Crystal	Symmetry	Case	Functional	Remark	Result
tetragonal TaWMo2	#123	(110) surface, d_slab = 6.7 Å	DFT-HSE06	doubtful: it includes the strain energy of another functional's geometry	surface energy 3.47 J/m2
delta-Pd2Al3	-	-	EAM (force field)	-	volume 17.7 Å³/atom